| compound | space group | case | functional | calculated electronic band gap [eV] |
|---|---|---|---|---|
| ordered GaP0.5As0.25Sb0.25 | #1 | in the In4P2AsSb lattice | GGA-PBE | 0.00 |